| compound | symmetry | case | theory | result |
|---|---|---|---|---|
| CuO | #131 | -0.75% (001) biaxial strain | GGA-PBEsol | average DOS within approximately ±0.2 eV of the Fermi level 0.568 states/eV per atom; average Fermi velocity 2.915 10⁵ m/s |
| Al5Fe2Ge5 | #63 | - | GGA-PBE | net magnetic moment μ 0.0 μ_B/atom |